Computed values

* HfZrPt2S8 (C2/m): r2SCAN+D3(BJ) max. Γ phonon freq. (computed cell) 353.4 1/cm, formation energy referenced to the P-3m1 phases of HfPtS4 and ZrPtS4 0.179 meV per atom